Relaxed structures from a DFT study of these cases:
- an O vacancy with 2 N in place of 2 O beside it near the interface of orthorhombic HfO2(100) on amorphous SiO2
- an O vacancy near the interface of orthorhombic HfO2(100) on amorphous SiO2

They can include metastable forms and reference structures, such as a clean host or a free molecule. Learned potentials proposed many of the starting structures, and made any amorphous part.

A periodic cell (Hf50N2O171Si37, charge +3, net moment 1 μB), relaxed in r2SCAN:
260
Lattice="11.2608 0 0 0.0512 11.2991 0 0 0 25.829" pbc="T T T"
O 11.113 10.227 0.014
O 6.656 1.075 0.123
O 2.816 6.007 0.162
O 4.882 7.642 0.212
O 9.22 1.891 0.29
O 0.27 6.739 0.327
O 7.184 8.827 0.271
O 4.8 4.114 0.422
O 2.4 10.902 0.377
Hf 2.379 1.821 0.907
Hf 9.032 4.095 0.915
Hf 1.037 4.922 0.872
Hf 3.497 9.27 1.041
Hf 11.208 8.569 1.149
Hf 4.575 5.863 1.244
Hf 6.759 10.682 1.216
Hf 5.847 2.771 1.329
Hf 10.391 0.597 1.397
Hf 8.155 7.371 1.386
O 8.712 10.677 1.744
O 4.191 1.572 1.779
O 10.826 3.676 1.819
O 6.506 6.167 1.867
O 1.804 8.408 1.885
O 0.911 1.08 2.434
O 7.642 3.31 2.404
O 1.992 3.388 2.415
O 5.304 10.048 2.403
O 9.862 7.891 2.538
O 8.821 5.575 2.572
O 6.444 1.004 2.707
O 3.225 5.566 2.665
O 4.114 7.891 2.652
O 10.967 10.176 2.656
O 5.27 3.943 3.05
O 0.699 6.09 2.957
O 7.451 8.582 3.024
O 2.99 10.662 3.028
O 9.737 1.599 3.105
Hf 4.569 0.497 3.568
Hf 0.237 2.826 3.561
Hf 6.992 5.082 3.604
Hf 2.369 7.28 3.571
Hf 9.198 9.65 3.665
Hf 5.594 8.545 3.942
Hf 1.231 10.823 3.94
Hf 7.893 1.799 3.97
Hf 3.39 4.04 3.973
Hf 10.234 6.269 3.972
O 3.445 1.936 4.461
O 10.267 4.204 4.504
O 5.771 6.478 4.49
O 1.224 8.732 4.511
O 8.033 11.039 4.527
O 0.479 1.272 5.005
O 7.246 3.545 5.042
O 9.498 8.068 5.041
O 5.01 10.306 5.03
O 2.706 5.793 5.104
O 1.632 3.527 5.202
O 8.395 5.801 5.21
O 10.63 10.327 5.233
O 6.111 1.285 5.291
O 3.908 8.034 5.285
O 4.621 4.233 5.72
O 0.121 6.497 5.735
O 6.88 8.781 5.718
O 2.413 11.019 5.728
O 9.088 2.008 5.75
Hf 2.263 1.775 6.215
Hf 9.051 4.062 6.224
Hf 4.54 6.29 6.23
Hf 11.285 8.589 6.213
Hf 6.801 10.841 6.234
Hf 10.282 0.609 6.546
Hf 5.834 2.862 6.595
Hf 1.325 5.105 6.591
Hf 8.062 7.393 6.556
Hf 3.613 9.63 6.587
O 6.371 6.21 7.138
O 1.863 8.511 7.146
O 4.076 1.763 7.195
O 10.857 3.953 7.152
O 8.603 10.771 7.165
O 0.78 1.13 7.573
O 9.82 7.93 7.639
O 7.602 3.424 7.698
O 3.107 5.626 7.664
O 5.376 10.198 7.68
O 8.755 5.66 7.847
O 10.958 10.15 7.802
O 6.469 1.165 7.927
O 1.938 3.362 7.893
O 4.219 7.947 7.934
O 3.03 10.788 8.349
O 9.703 1.728 8.412
O 5.254 3.961 8.396
O 0.726 6.247 8.359
O 7.465 8.508 8.392
Hf 6.962 5.172 8.846
Hf 2.401 7.408 8.806
Hf 4.69 0.638 8.875
Hf 0.117 2.887 8.869
Hf 9.15 9.692 8.852
Hf 1.158 10.85 9.063
Hf 3.423 3.988 9.188
Hf 10.136 6.437 9.181
Hf 7.876 1.895 9.29
Hf 5.658 8.682 9.279
O 5.737 6.57 9.741
O 1.252 8.77 9.748
O 3.505 1.966 9.917
O 10.337 4.392 9.86
O 8.11 11.17 9.902
O 0.562 1.281 10.101
O 2.734 5.783 10.201
O 9.551 8.13 10.249
O 5 10.441 10.312
O 7.293 3.693 10.392
O 8.341 5.958 10.432
O 10.625 10.382 10.36
O 6.145 1.452 10.596
O 1.612 3.552 10.576
O 3.919 8.135 10.682
O 2.191 10.967 10.94
O 4.627 4.23 10.996
O 9.166 2.22 11.108
O 0.141 6.606 11.117
O 6.883 8.904 11.058
Hf 4.505 6.237 11.284
Hf 2.167 1.621 11.421
Hf 0.064 8.704 11.438
Hf 9.045 4.263 11.462
Hf 6.756 10.942 11.638
Hf 10.038 0.488 11.699
Hf 1.361 5.207 11.702
Hf 8.07 7.507 11.919
Hf 3.489 9.793 11.886
Hf 5.979 2.991 12.057
O 6.108 6.294 12.442
O 8.467 11.114 12.542
O 0.36 1.614 12.611
O 10.924 4.186 12.595
N 1.825 8.699 12.575
O 3.437 0.784 12.839
O 2.907 6.084 12.845
O 9.708 8.282 12.806
O 8.752 5.75 12.962
O 10.929 10.357 12.994
O 6.058 1.203 13.086
O 5.186 10.247 13.084
O 7.64 3.631 13.194
O 1.935 3.513 13.284
Si 0.345 2.984 13.447
O 4.544 3.318 13.445
Si 4.775 0.428 13.741
O 7.221 8.039 13.741
N 2.41 9.268 13.655
Si 6.17 6.888 14.002
Si 10.145 9.325 13.999
Si 8.054 4.91 14.195
Si 3.261 3.521 14.36
Si 3.259 6.382 14.461
O 4.654 7.204 14.452
O 6.73 5.611 14.827
O 0.063 8.544 14.779
O 11.042 2.762 14.88
O 3.291 4.929 15.125
Si 1.619 8.697 15.117
O 9.045 9.652 15.117
O 4.642 0.611 15.345
O 2.175 7.194 15.289
O 2.821 2.366 15.391
O 9.09 4.846 15.413
O 0.362 0.341 15.918
Si 11.014 1.806 16.196
Si 4.031 1.791 16.331
O 5.011 3.092 16.442
O 9.444 7.342 16.393
O 1.756 9.54 16.478
O 9.458 1.601 16.552
Si 9.132 8.935 16.602
Si 9.474 5.76 16.736
Si 0.554 10.48 17.068
O 7.438 3.095 17.212
O 10.876 5.114 17.224
O 0.545 2.642 17.32
O 10.421 9.66 17.301
O 7.724 9.139 17.397
Si 5.972 3.565 17.675
O 3.583 1.376 17.822
Si 8.622 2.192 17.808
O 8.51 5.52 17.976
O 5.993 5.137 18.09
Si 11.058 3.801 18.183
O 0.965 11.222 18.435
O 7.964 0.975 18.624
O 9.657 3.112 18.662
Si 7.258 5.782 18.933
Si 7.023 8.891 18.874
O 5.498 2.708 18.953
O 5.41 9.023 19.145
O 7.274 7.35 19.238
Si 4.189 1.826 19.294
O 0.694 4.195 19.433
O 1.23 6.828 19.67
Si 8.408 0.086 19.901
O 7.755 9.935 19.867
Si 0.322 10.884 19.894
O 10.043 11.262 19.871
O 0.478 9.298 20.02
O 4.651 0.508 20.073
O 3.246 2.653 20.336
O 7.432 5.03 20.345
Si 1.153 5.38 20.398
O 3.023 8.697 20.359
Si 1.495 8.18 20.533
Si 4.629 8.751 20.566
O 2.633 5.103 20.951
O 0.972 0.402 21.078
O 5.077 4.298 21.141
O 8.026 0.885 21.226
O 5.128 7.395 21.305
Si 3.562 3.879 21.391
Si 6.569 4.591 21.639
Si 4.663 0.156 21.661
O 0.149 5.473 21.667
O 5.025 9.883 21.662
O 1.039 7.904 22.071
O 7.234 3.251 22.224
O 3.247 0.431 22.334
Si 7.238 1.654 22.368
Si 1.671 0.638 22.5
O 5.742 1.053 22.46
O 6.457 5.74 22.783
Si 0.402 6.597 22.805
Si 5.417 6.984 22.846
O 3.391 3.632 22.993
O 1.375 2.115 23.101
O 4.041 6.662 23.63
O 10.298 6.763 23.649
O 1.211 10.866 23.623
O 8.058 1.378 23.746
O 6.129 8.183 23.711
O 1.547 6.181 23.859
Si 2.502 2.817 24.069
Si 2.769 6.931 24.622
O 3.292 1.712 24.933
O 2.588 8.459 25.139
Si 7.86 1.909 25.224
Si 10.085 6.421 25.225
Si 5.824 8.661 25.2
Si 1.107 11.057 25.201
O 1.848 3.553 25.433
O 10.579 4.758 25.461
O 7.368 3.409 25.597
O 5.152 10.088 25.596
O 0.552 1.226 25.737
O 8.547 5.875 25.797
O 9.589 7.972 25.823

A periodic cell (Hf50N2O171Si37, charge +1, net moment 1 μB), relaxed in r2SCAN:
260
Lattice="11.2608 0 0 0.0512 11.2991 0 0 0 25.829" pbc="T T T"
O 11.121 10.219 0.009
O 6.661 1.071 0.117
O 2.828 6.003 0.178
O 4.893 7.632 0.214
O 9.229 1.891 0.281
O 0.283 6.745 0.325
O 7.194 8.831 0.258
O 4.819 4.127 0.401
O 2.405 10.9 0.375
Hf 2.372 1.825 0.922
Hf 9.035 4.099 0.918
Hf 1.044 4.93 0.903
Hf 3.507 9.278 1.063
Hf 11.215 8.571 1.16
Hf 6.767 10.68 1.222
Hf 5.845 2.776 1.325
Hf 4.586 5.856 1.27
Hf 10.392 0.6 1.404
Hf 8.161 7.374 1.386
O 8.719 10.686 1.727
O 4.192 1.581 1.766
O 10.827 3.67 1.812
O 6.519 6.175 1.86
O 1.812 8.408 1.876
O 0.915 1.08 2.428
O 7.64 3.309 2.392
O 1.987 3.39 2.405
O 5.292 10.043 2.382
O 9.862 7.891 2.534
O 8.826 5.575 2.556
O 4.115 7.88 2.642
O 6.436 1.003 2.697
O 3.209 5.561 2.663
O 10.965 10.18 2.652
O 0.696 6.087 2.937
O 5.266 3.971 3.019
O 7.451 8.605 2.994
O 2.989 10.661 3.008
O 9.735 1.601 3.095
Hf 4.565 0.501 3.574
Hf 0.235 2.828 3.574
Hf 7.002 5.086 3.611
Hf 2.376 7.282 3.587
Hf 9.205 9.651 3.678
Hf 5.598 8.55 3.939
Hf 1.232 10.824 3.949
Hf 7.889 1.797 3.977
Hf 3.391 4.046 3.989
Hf 10.236 6.269 3.978
O 3.445 1.947 4.438
O 10.262 4.204 4.487
O 5.777 6.484 4.469
O 1.215 8.734 4.49
O 8.033 11.043 4.505
O 0.475 1.275 4.996
O 7.241 3.547 5.03
O 9.494 8.07 5.025
O 5.01 10.308 5.004
O 2.702 5.794 5.098
O 1.631 3.529 5.187
O 8.399 5.801 5.191
O 3.903 8.035 5.249
O 10.641 10.325 5.236
O 6.119 1.286 5.279
O 9.089 2.008 5.733
O 4.623 4.239 5.706
O 0.124 6.499 5.708
O 6.88 8.785 5.682
O 2.422 11.032 5.698
Hf 2.261 1.787 6.231
Hf 9.041 4.06 6.234
Hf 4.541 6.304 6.237
Hf 11.287 8.585 6.231
Hf 6.799 10.847 6.244
Hf 10.276 0.613 6.564
Hf 5.828 2.861 6.616
Hf 1.321 5.105 6.608
Hf 8.056 7.402 6.555
Hf 3.607 9.637 6.578
O 10.851 3.946 7.131
O 6.373 6.208 7.116
O 1.877 8.502 7.106
O 8.611 10.768 7.13
O 4.082 1.744 7.15
O 0.789 1.126 7.565
O 3.105 5.644 7.645
O 9.818 7.924 7.609
O 5.363 10.205 7.638
O 7.613 3.408 7.69
O 8.732 5.655 7.818
O 10.949 10.158 7.817
O 6.457 1.169 7.917
O 1.938 3.385 7.876
O 4.248 7.934 7.873
O 0.712 6.258 8.32
O 7.464 8.543 8.327
O 3.009 10.781 8.315
O 9.7 1.707 8.399
O 5.264 3.961 8.384
Hf 2.443 7.394 8.79
Hf 4.674 0.636 8.879
Hf 0.134 2.876 8.878
Hf 6.955 5.166 8.86
Hf 9.143 9.705 8.872
Hf 1.152 10.843 9.095
Hf 3.431 4.043 9.242
Hf 10.119 6.4 9.156
Hf 7.878 1.882 9.312
Hf 5.678 8.671 9.259
O 5.86 6.634 9.746
O 1.251 8.764 9.671
O 10.276 4.33 9.798
O 8.036 11.149 9.824
O 3.486 1.971 9.852
O 0.547 1.27 10.095
O 2.573 5.792 10.209
O 9.485 8.106 10.184
O 4.977 10.406 10.258
O 7.271 3.688 10.404
O 8.357 5.928 10.43
O 10.622 10.358 10.435
O 6.106 1.45 10.591
O 1.587 3.558 10.595
O 3.847 8.078 10.559
O 2.265 10.997 10.914
O 6.861 8.907 11.033
O 9.152 2.201 11.117
O 4.55 4.123 11.075
O 11.255 6.485 11.062
Hf 4.461 6.184 11.191
Hf 2.183 1.648 11.398
Hf 0.088 8.534 11.359
Hf 9.055 4.254 11.463
Hf 6.675 10.94 11.615
Hf 1.367 5.248 11.749
Hf 10.058 0.474 11.781
Hf 8.078 7.531 11.891
Hf 3.388 9.658 11.852
Hf 5.968 2.999 12.093
O 6.097 6.256 12.396
N 1.594 8.769 12.538
O 8.387 11.126 12.451
O 0.415 1.678 12.581
O 10.912 4.194 12.616
O 9.698 8.48 12.743
O 2.931 6.128 12.85
O 3.398 1.003 12.892
O 8.791 5.802 12.963
O 5.05 10.302 13.022
O 6.03 1.205 13.099
O 7.673 3.665 13.197
O 1.957 3.592 13.317
O 10.755 10.737 13.362
Si 0.385 3.015 13.451
O 4.627 3.391 13.561
N 2.426 9.221 13.616
Si 4.7 0.475 13.719
O 7.187 8.055 13.671
Si 6.146 6.885 13.933
Si 10.113 9.433 14.032
Si 8.078 4.957 14.179
Si 3.287 3.591 14.386
Si 3.255 6.443 14.456
O 4.673 7.225 14.486
O 6.763 5.661 14.812
O 11.29 8.612 14.783
O 11.09 2.761 14.89
Si 1.617 8.712 15.04
O 3.305 4.994 15.152
O 8.97 9.591 15.163
O 4.606 0.626 15.341
O 2.116 7.187 15.284
O 2.825 2.443 15.429
O 9.098 4.855 15.421
O 0.415 0.347 15.958
Si 11.051 1.8 16.192
Si 4.026 1.812 16.328
O 1.777 9.515 16.448
O 9.488 1.605 16.546
O 5.034 3.088 16.483
O 9.491 7.322 16.457
Si 9.157 8.91 16.629
Si 9.49 5.739 16.752
Si 0.595 10.448 17.058
O 7.461 3.08 17.247
O 0.563 2.619 17.349
O 10.881 5.077 17.252
O 10.44 9.664 17.314
O 7.761 9.1 17.463
Si 5.995 3.545 17.707
O 3.588 1.385 17.828
Si 8.648 2.163 17.808
O 8.527 5.502 18.001
O 6.014 5.113 18.143
Si 11.068 3.768 18.204
O 1.013 11.162 18.45
O 7.994 0.929 18.608
O 9.671 3.072 18.692
Si 7.054 8.861 18.921
O 5.527 2.677 18.987
Si 7.287 5.758 18.968
O 5.436 8.996 19.171
Si 4.199 1.811 19.296
O 7.298 7.322 19.309
O 0.696 4.165 19.462
O 1.224 6.805 19.68
Si 8.431 0.07 19.906
O 7.766 9.922 19.919
Si 0.346 10.858 19.895
O 10.067 11.246 19.885
O 4.637 0.48 20.073
O 0.472 9.273 20.061
O 3.267 2.643 20.348
O 3.029 8.668 20.348
O 7.466 4.997 20.378
Si 1.16 5.358 20.411
Si 1.502 8.155 20.542
Si 4.633 8.726 20.575
O 2.648 5.092 20.951
O 0.994 0.387 21.079
O 8.052 0.908 21.212
O 5.09 4.296 21.157
O 5.127 7.373 21.321
Si 3.575 3.869 21.401
Si 4.662 0.138 21.662
Si 6.582 4.578 21.663
O 0.167 5.45 21.689
O 5.008 9.861 21.674
O 1.072 7.876 22.084
O 3.258 0.434 22.348
O 7.229 3.236 22.261
O 5.763 1.02 22.446
Si 7.252 1.636 22.373
Si 1.679 0.637 22.505
O 6.473 5.734 22.798
Si 0.425 6.577 22.824
Si 5.423 6.97 22.863
O 3.396 3.625 23
O 1.379 2.117 23.097
O 4.051 6.636 23.642
O 1.216 10.866 23.624
O 8.068 1.351 23.75
O 10.316 6.76 23.652
O 6.129 8.178 23.713
O 1.568 6.162 23.874
Si 2.5 2.817 24.082
Si 2.785 6.923 24.642
O 3.287 1.707 24.934
O 2.607 8.456 25.131
Si 7.868 1.902 25.226
Si 10.096 6.422 25.233
Si 5.825 8.658 25.206
Si 1.112 11.055 25.207
O 1.849 3.556 25.439
O 10.59 4.763 25.468
O 7.378 3.405 25.58
O 5.154 10.086 25.588
O 0.553 1.225 25.731
O 8.554 5.877 25.786
O 9.599 7.973 25.819

A periodic cell (Hf50N2O171Si37, charge +4), relaxed in r2SCAN:
260
Lattice="11.2608 0 0 0.0512 11.2991 0 0 0 25.829" pbc="T T T"
O 11.1 10.227 0.022
O 6.648 1.069 0.111
O 2.802 6.011 0.116
O 4.873 7.653 0.203
O 9.211 1.868 0.261
O 0.266 6.734 0.303
O 7.177 8.827 0.281
O 4.792 4.107 0.418
O 2.39 10.906 0.375
Hf 2.378 1.816 0.896
Hf 9.028 4.078 0.89
Hf 1.032 4.919 0.851
Hf 3.489 9.273 1.029
Hf 11.199 8.558 1.137
Hf 4.559 5.866 1.206
Hf 6.754 10.684 1.21
Hf 5.845 2.76 1.311
Hf 10.383 0.589 1.389
Hf 8.146 7.357 1.376
O 8.706 10.667 1.748
O 4.187 1.564 1.782
O 10.822 3.667 1.808
O 6.488 6.154 1.857
O 1.796 8.403 1.882
O 0.904 1.069 2.438
O 7.638 3.302 2.389
O 1.989 3.377 2.412
O 5.309 10.045 2.412
O 9.855 7.88 2.53
O 3.221 5.558 2.637
O 8.813 5.563 2.565
O 4.109 7.886 2.647
O 6.444 1.001 2.696
O 10.964 10.164 2.656
O 0.692 6.084 2.947
O 7.447 8.556 3.032
O 2.988 10.653 3.033
O 9.731 1.593 3.1
O 5.268 3.916 3.055
Hf 0.236 2.816 3.543
Hf 4.568 0.493 3.558
Hf 6.98 5.068 3.583
Hf 2.362 7.27 3.552
Hf 9.19 9.638 3.652
Hf 3.387 4.029 3.949
Hf 5.586 8.536 3.932
Hf 1.227 10.812 3.933
Hf 7.89 1.79 3.952
Hf 10.225 6.257 3.956
O 3.438 1.923 4.466
O 10.267 4.192 4.503
O 5.767 6.467 4.49
O 1.23 8.72 4.521
O 8.017 11.028 4.518
O 0.479 1.262 5.013
O 7.247 3.532 5.037
O 9.495 8.053 5.032
O 5.002 10.297 5.037
O 2.706 5.78 5.085
O 1.625 3.52 5.189
O 8.389 5.784 5.203
O 10.622 10.315 5.227
O 6.093 1.279 5.274
O 3.898 8.026 5.288
O 9.087 1.99 5.747
O 4.61 4.216 5.719
O 0.117 6.483 5.733
O 6.871 8.771 5.721
O 2.407 11.005 5.746
Hf 2.264 1.768 6.203
Hf 9.054 4.04 6.206
Hf 4.534 6.276 6.213
Hf 11.281 8.575 6.198
Hf 6.785 10.836 6.207
Hf 10.3 0.6 6.532
Hf 8.048 7.37 6.527
Hf 5.836 2.855 6.576
Hf 1.324 5.091 6.571
Hf 3.611 9.616 6.586
O 6.361 6.191 7.143
O 8.599 10.763 7.137
O 4.073 1.747 7.214
O 10.853 3.937 7.167
O 1.852 8.52 7.186
O 0.794 1.106 7.59
O 3.095 5.619 7.648
O 9.797 7.917 7.623
O 7.604 3.411 7.697
O 5.378 10.186 7.699
O 8.745 5.637 7.837
O 10.969 10.126 7.79
O 6.473 1.154 7.901
O 1.942 3.34 7.861
O 4.229 7.925 7.928
O 9.708 1.693 8.412
O 5.259 3.944 8.392
O 0.719 6.247 8.362
O 7.449 8.482 8.397
O 3.042 10.752 8.396
Hf 6.947 5.163 8.842
Hf 2.414 7.393 8.806
Hf 9.111 9.697 8.782
Hf 4.706 0.625 8.865
Hf 0.138 2.845 8.856
Hf 10.122 6.391 9.134
Hf 1.169 10.796 9.071
Hf 3.424 3.947 9.162
Hf 7.871 1.887 9.261
Hf 5.65 8.661 9.278
O 5.74 6.571 9.773
O 1.251 8.734 9.836
O 3.5 1.91 9.926
O 10.381 4.393 9.865
O 8.041 11.134 9.863
O 0.574 1.211 10.119
O 2.733 5.734 10.153
O 9.534 8.113 10.216
O 10.554 10.376 10.288
O 7.305 3.678 10.388
O 8.344 5.941 10.432
O 4.997 10.435 10.363
O 1.605 3.479 10.509
O 6.15 1.451 10.591
O 3.859 8.133 10.641
O 4.618 4.212 10.978
O 9.196 2.188 11.063
O 6.859 8.891 11.102
O 2.133 10.843 11.069
O 0.162 6.634 11.167
Hf 4.459 6.213 11.287
Hf 11.113 8.679 11.313
Hf 2.185 1.57 11.428
Hf 9.055 4.241 11.448
Hf 1.339 5.144 11.628
Hf 6.822 10.957 11.626
Hf 10.098 0.501 11.663
Hf 3.647 9.822 11.905
Hf 7.968 7.437 11.969
Hf 5.998 3.007 12.059
O 6.054 6.214 12.483
O 8.55 11.084 12.518
O 0.368 1.546 12.64
O 10.942 4.134 12.554
O 3.522 0.782 12.803
O 2.816 6.045 12.754
O 9.635 8.227 12.797
O 11.006 10.2 12.874
O 8.766 5.699 12.956
O 6.133 1.22 13.086
O 5.245 10.278 13.127
O 1.99 3.416 13.153
O 7.721 3.56 13.174
Si 0.393 2.958 13.41
N 3.098 8.336 13.406
O 4.595 3.36 13.467
Si 4.841 0.486 13.758
O 7.2 7.906 13.807
N 2.518 9.324 13.89
Si 10.143 9.274 13.949
Si 6.165 6.732 14.082
Si 8.126 4.827 14.203
Si 3.26 3.593 14.314
Si 3.167 6.559 14.39
O 4.71 7.032 14.638
O 0.1 8.507 14.699
O 6.777 5.45 14.843
O 11.142 2.828 14.863
O 3.105 5.024 14.977
O 9.047 9.639 15.05
O 4.659 0.676 15.349
O 2.841 2.435 15.356
O 9.175 4.837 15.411
Si 1.542 8.688 15.362
O 2.182 7.236 15.492
O 0.321 0.376 15.911
Si 11.056 1.885 16.179
Si 4.023 1.865 16.33
O 9.43 7.362 16.368
O 9.486 1.745 16.479
O 5.015 3.147 16.467
Si 9.027 8.938 16.556
Si 9.492 5.778 16.74
O 1.554 9.563 16.688
Si 0.35 10.584 17.139
O 0.601 2.718 17.288
O 7.443 3.072 17.284
O 10.903 5.187 17.262
O 7.591 9.111 17.295
O 10.233 9.74 17.303
Si 5.978 3.56 17.721
O 3.542 1.43 17.807
Si 8.693 2.221 17.809
O 8.497 5.523 17.948
O 5.993 5.126 18.138
Si 11.114 3.85 18.184
O 0.556 0.147 18.466
O 8.205 0.903 18.573
O 9.719 3.149 18.663
Si 6.944 8.881 18.806
Si 7.269 5.789 18.941
O 5.497 2.667 18.972
O 5.339 8.982 19.103
O 7.274 7.364 19.199
Si 4.15 1.837 19.298
O 0.764 4.21 19.43
O 1.272 6.842 19.654
O 0.618 9.351 19.829
O 7.652 9.946 19.779
Si 8.379 0.045 19.928
Si 0.245 10.901 19.962
O 4.554 0.492 20.061
O 9.956 11.043 20.255
O 3.244 2.686 20.353
O 7.463 5.065 20.366
Si 1.185 5.405 20.4
Si 1.502 8.206 20.501
O 3.041 8.686 20.457
Si 4.647 8.75 20.575
O 2.649 5.139 20.997
O 0.984 0.417 21.083
O 7.846 0.941 21.129
O 5.095 4.329 21.134
O 5.182 7.403 21.301
Si 3.583 3.908 21.404
O 0.141 5.509 21.636
O 5.094 9.9 21.634
Si 4.639 0.154 21.652
Si 6.583 4.622 21.65
O 0.896 7.991 22
O 7.229 3.282 22.253
O 3.231 0.348 22.368
Si 7.168 1.684 22.351
Si 1.668 0.627 22.513
O 5.66 1.119 22.453
O 6.467 5.755 22.809
Si 0.353 6.654 22.76
Si 5.435 7.003 22.847
O 3.423 3.644 23.006
O 1.406 2.113 23.105
O 4.045 6.698 23.617
O 10.261 6.761 23.632
O 1.169 10.866 23.626
O 8.013 1.354 23.709
O 6.141 8.205 23.713
O 1.533 6.276 23.791
Si 2.529 2.82 24.067
Si 2.76 6.962 24.59
O 3.313 1.717 24.942
O 2.583 8.481 25.139
Si 7.85 1.893 25.191
Si 10.073 6.414 25.207
Si 5.822 8.672 25.198
Si 1.091 11.056 25.202
O 1.852 3.551 25.426
O 10.577 4.751 25.446
O 7.365 3.395 25.577
O 5.149 10.097 25.603
O 0.546 1.228 25.742
O 8.541 5.863 25.791
O 9.578 7.962 25.818
